ordered Hf0.5Zr0.5O2 (Pc), Hf-site Ta next to Hf-site La, polar orthorhombic phase, Hf and Zr in alternate (001) planes, charge -1, spin 1/2, about C1 symmetry, nucleus: Zr with 7 O at 2.04 to 2.26 Å, 3.45 Å from the atom with the most spin | PBEsol on HSE06 geometries (remark: not checked against measurements; the sign means little, as η is near 1) | quadrupole coupling eQVzz/h of ⁹¹Zr: 18.8 MHz
monoclinic zirconium dioxide (P2_1/c), Zr-site Si next to Zr-site Si, charge -1, spin 1/2, about C1 symmetry, nucleus: Zr with 7 O at 2.08 to 2.46 Å, with the most spin | HSE06 (remark: not checked against measurements; this charge is never the stable one) | quadrupole coupling eQVzz/h of ⁹¹Zr: -32.1 MHz | field-gradient asymmetry η: 0.53